Simulation summary

* Ba$_2$GeS$_3$ (C2/c): SOGGA electron band mass 0.60 m₀
* Ti$_5$Pd$_2$ (I4/mmm): PET-OMat-S (machine-learned potential) cell volume per atom 17 Å³/atom
* FeNi (Pmma): MACE-MPA-0 (machine-learned potential) heat of formation 0.0 eV/atom
* TiWCSi (R3m), ε$_{biax}$ = -2.4% in the (0001) plane: HSE theoretical energy gap 0.0 eV